Simulation summary

Q: What does r2SCAN+rVV10 give for the band of the antisymmetric C-H stretch of CH3 bonded to N (the lower in wavenumber of 2 such; 3 modes per cell) at the reacting site after the step O-SiMe3* + Sn(NMe2)4 → O-Sn(NMe2)3* + SiMe3(NMe2) (earlier: SiMe3(NMe2) binds at O-H and loses NMe2 as HNMe2) on (101)-oriented alpha-cristobalite SiO2 with 4.9 Q3 Si-OH surface sites per nm² (cell area 1.6 nm²) (remark: the product may have lower forms)?
A: The d_avg of the bonds involved in the stretching mode is 1.097 Å and the axial component of the bond's Cartesian interatomic force constant is 28.8 eV/Å².